At the r2SCAN+rVV10 level, the reaction [CH3S]* + Ru(tmm)(CO)3 → [CH3S]Ru(tmm)(CO)2* + CO (Ru(tmm)(CO)3 = tricarbonyl(trimethylenemethane)ruthenium) at a full inhibitor layer of methanethiol (bound by MeSH → CH3S* + ½ H2; 6.2 per nm²) on clean TiN(100) surface (1.78 nm² periodic slab model) (remark: an unconfirmed saddle) shows a Bader charge of the reacting S atom at the transition state of -0.47 e, a Bader charge of the reacting Ru atom at the transition state of 0.84 e and a Bader charge of the reacting C atom at the transition state of 1.17 e.